First-principles data

We ran r²SCAN on Hf6ScGaN in No. 156 and found that its formation energy from the elements is -0.48 eV atom⁻¹.
We ran r²SCAN on HfWMn4 in No. 164 and found that its average DOS within approximately ±0.4 eV of the Fermi level is 1.278 states/eV per atom, its Hill shear modulus is 76.83 GPa, its Hill-averaged Young's modulus is 210.3 GPa, its elastic constant C11 is 372.8 GPa, its elastic constant C12 is 236.1 GPa and its elastic constant C13 is 192.0 GPa.